First-principles data

formula & space group & theory & remark & mixing enthalpy with respect to P4/mmm BaSr$_2$InO and P4/mmm CaSr$_2$InO [meV/atom] \\
\hline
BaCaSr$_4$In$_2$O$_2$ & I4/mmm, No. 139 & DFT-HSE06 & doubtful: the cell and its end members may not have kept one structure & 14.89 \\